First-principles data

We ran r²SCAN on the lanthanum gallium iridium oxide LaGaIrO6 in P-31c, no. 163 (absolute temperature 300 K) and found that its lattice contribution to the thermal conductivity is 3.6 W/m·K, its lattice thermal conductivity κ_pure of isotopically pure material is 3.6 W/m·K, its phonon thermal conductivity for a grain size of 100 nm is 2.9 W/m·K, its phonon thermal diffusivity is 1.5 mm²/s, its isochoric heat capacity per unit volume is 2.41 MJ/(m³ K) and its heat-capacity-weighted anharmonic phonon linewidth as a percentage of frequency is 2.4.